Computed values

| Formula | Symmetry | Theory | Result |
|---|---|---|---|
| MnCr₁₄V | Cmmm | r²SCAN | Vzz at the V nucleus 1.46 ×10²¹ V/m²; asymmetry parameter of the electric field gradient at V 0.22; size of the V NMR quadrupolar coupling CQ 1.84 MHz; V NQR frequency ν_NQR (highest line) 0.392 MHz; Vzz at the Mn nucleus -1.40 ×10²¹ V/m²; asymmetry parameter of the electric field gradient at Mn 0.28 |
| Hf3Co2Ru | P4/mmm | r²SCAN | L* 73; CIELAB a* (+ red, − green) 1; CIELAB b* -5; chroma C* 5 |
| FeCaGe | P4/nmm | r²SCAN | Fe–Ge nearest-neighbor distance 2.52 Å; Ca–Ge nearest-neighbor distance 3.07 Å |
| SnInAg₂Ba | Imm2 | r²SCAN | V/N 27 A^3/atom |